Computed values

rhombohedral TiPt₇Ca₈F₄₈ (space group R3̄) by r²SCAN0 → density 4.59 g/cm³, energy above competing phases 0 meV/atom
tetragonal Mg₃BN₃ (magnesium boron nitride) (space group P4/mmm) by r²SCAN → density 2.81 g/cm³, energy above competing phases 63 meV/atom, cohesive energy 4.66 eV/atom [observed: Mg3BN3 (tetragonal, high-pressure phase): density = 2.75 g/cm³]
HfTaV4 (space group P4/mmm) by r²SCAN → density 9.61 g/cm³, energy above competing phases 61 meV/atom, cohesive energy 5.49 eV/atom, states at Fermi level 0.74 per eV per atom
orthorhombic ZrAg₂Rb₂S₄ (space group C222) by r²SCAN+rVV10 → density 4.15 g/cm³, energy above competing phases 17 meV/atom, cohesive energy 4.11 eV/atom
hexagonal RhGd₂Si₃ (space group P6/mmm) by r²SCAN → density 7.10 g/cm³, energy above competing phases -22 meV/atom, cohesive energy 5.54 eV/atom, states at Fermi level 0.34 per eV per atom
monoclinic BaSO₃ (barium sulfite) (space group P2₁/m) by r²SCAN → density 4.41 g/cm³, cohesive energy 5.07 eV/atom [observed: density = 4.43 g/cm³]
monoclinic Ti₂ZrO (space group Cc) by r²SCAN → density 5.59 g/cm³, energy above competing phases 85 meV/atom, cohesive energy 5.95 eV/atom, states at Fermi level 0.39 per eV per atom
Rb2AgTaS4 (space group Fddd) by r²SCAN → density 4.03 g/cm³, energy above competing phases -8 meV/atom, cohesive energy 4.25 eV/atom
PbMg26Se27 (space group Fm-3m) by B3LYP → density 4.25 g/cm³, energy above competing phases 136 meV/atom
orthorhombic PtGeS (space group Pca2₁) by r²SCAN → density 9.70 g/cm³, energy above competing phases -213 meV/atom, cohesive energy 4.85 eV/atom
trigonal ZnCd₅O₆ (space group P31m) by r²SCAN → density 6.49 g/cm³, energy above competing phases 69 meV/atom, cohesive energy 3.22 eV/atom
triclinic Cd₄PbAg₇Ge₄S₁₆ (space group P1) by r²SCANh → density 4.88 g/cm³, energy above competing phases 57 meV/atom
Ca2AlO4 (space group I4/mmm) by r²SCAN+rVV10 → density 3.57 g/cm³, energy above competing phases 81 meV/atom, cohesive energy 5.82 eV/atom, states at Fermi level 0.41 per eV per atom
triclinic WGa₂₄B₇N₃₂ (space group P1) by r²SCAN → density 6.01 g/cm³, energy above competing phases 268 meV/atom, cohesive energy 4.80 eV/atom
monoclinic Ir₁₂Y₃₆O₁₁ (space group P2/m), spin polarisation off by r²SCAN → density 7.70 g/cm³, cohesive energy 6.10 eV/atom, states at Fermi level 0.632 per eV per atom
YCl (space group R-3m) by r²SCAN+rVV10 → density 3.73 g/cm³, energy above competing phases 42 meV/atom, cohesive energy 4.65 eV/atom, states at Fermi level 0.56 per eV per atom
monoclinic Nb₂Ca₄O₉ (space group P2₁/c) by r²SCAN → density 4.25 g/cm³, energy above competing phases -38 meV/atom, cohesive energy 6.36 eV/atom
hexagonal Al₃Ga₂Ca₂Ba (space group P6₃/mmc) by r²SCAN+rVV10 → density 3.79 g/cm³, energy above competing phases -25 meV/atom, cohesive energy 3.47 eV/atom, states at Fermi level 0.31 per eV per atom
orthorhombic Ni₁₀ThLu (space group Pmmm) by r²SCAN → density 10.32 g/cm³, energy above competing phases 3 meV/atom, cohesive energy 5.06 eV/atom, states at Fermi level 0.74 per eV per atom
MgS (space group F-43m) by r²SCAN → density 2.06 g/cm³, energy above competing phases 31 meV/atom, cohesive energy 3.98 eV/atom [observed: MgS (Fm-3m): cohesive energy = 739 kJ/mol (heats of formation); MgS (cubic, Fm-3m): density = 2.68 g/cm³ (theoretical density)]
trigonal Au₃RbSe₂ (space group P3̄m1) by r²SCAN+rVV10 → density 8.30 g/cm³, cohesive energy 3.38 eV/atom
Heusler InNi₂Mg by r²SCAN → density 7.44 g/cm³, energy above competing phases 15 meV/atom, cohesive energy 3.54 eV/atom, states at Fermi level 0.57 per eV per atom
WC-type niobium nitride (space group P6̄m2) by PBEsol → density 8.33 g/cm³, energy above competing phases -90 meV/atom, states at Fermi level 0.11 per eV per atom [observed: NbN (fcc, Fm-3m): density = 8.4 g/cm³ (298 K)]
stannite InZn₂CuS₄ (space group I4̄2m) by r²SCAN → density 4.46 g/cm³, energy above competing phases 5 meV/atom, cohesive energy 3.44 eV/atom